Simulation summary

1. Sn<sub>3</sub>Nb<sub>2</sub>Zr<sub>3</sub> (P6<sub>3</sub>/mcm): DFT (r2SCAN) quadrupole coupling size (Nb) 52.4 MHz, highest NQR line (Nb) 8.73 MHz, field gradient Vzz (Sn) 10.3 ×10²¹ V/m², field gradient's asymmetry (Sn) 0.63